We ran PW6B95-D3(BJ)//ωB97X-D3(BJ) on the gas-phase protolysis PtH(MeCp)(CH3)2 + H2 → PtH2(MeCp)(CH3) + CH4 (remark: the same calculation in ωB97M-V missed its lab check on activation energies; part of the path wasn't followed, so the barrier may be higher) and found that its activation enthalpy at 298 K relative to the separated reactants on the singlet surface is 187.2 kJ mol⁻¹.

When the gas-phase abstraction Rh(MeCp)(chd) + H → Rh(cyclo[CH2CHCHCHCHCH])(MeCp) + H2 (chd: 1,3-cyclohexadiene) is calculated with PBE0-D3(BJ)//ωB97X-D3(BJ) (remark: the same calculation in ωB97M-V missed its lab check on activation energies), the enthalpic barrier at 298 K from infinitely separated reactants along the doublet reaction path is -4.4 kJ mol⁻¹.

We ran r2SCAN-D4//ωB97X-D3(BJ) on the exchange reaction PtCl2(CO)2(g) + In(CH3)3(g) → Pt(CH3)Cl(CO)2(g) + In(CH3)2Cl(g) (remark: not checked against measurements) and found that its activation enthalpy at 298 K relative to the separated reactants on the singlet surface is 19.3 kJ mol⁻¹.

When the exchange reaction GeCl3CH2CH3(g) + Zn(C2H5)2(g) → GeCl2(CH2CH3)2(g) + Zn(C2H5)Cl(g) is calculated with ωB97M-V//ωB97X-D3(BJ) (remark: not checked against measurements), the activation enthalpy at 298 K relative to the separated reactants on the singlet surface is 65.3 kJ mol⁻¹.